DFT results

| compound | case | method | remark | ∫(ρ↑ − ρ↓) dV over the atom's Voronoi cell [electrons] |
|---|---|---|---|---|
| ferroelectric orthorhombic HfO2 | Si_Hf–C_O pair, charge -1, spin 1/2, on the O site with 4 Hf at a mean 2.18 Å, about C1 symmetry, nucleus: Si with 3 O at 1.68 to 1.74 Å and 1 C at 1.86 Å, part of the defect, 1.86 Å from the atom with the most spin | PBEsol on HSE06 geometries | this charge is never the stable one; the electron may be partly the host's own | 0.002 |
| 4H-SiC | O_i–S_C pair, 4H polytype, charge +1, spin 1/2, on the quasi-cubic site of C, about C1 symmetry, nucleus: Si with 4 C at 1.80 to 1.89 Å, 1.8 Å from the atom with the most spin | PBEsol on HSE06 geometries | this charge is never the stable one | 0.025 |
| Si | Co_i, charge 0, spin 1/2, about D3d symmetry, nucleus: Si with 4 Si at 2.36 Å, 5.9 Å from the atom with the most spin, mean of 12 alike | DD-PBE0 on HSE06 geometries | not HSE06's ground state | -0.002 |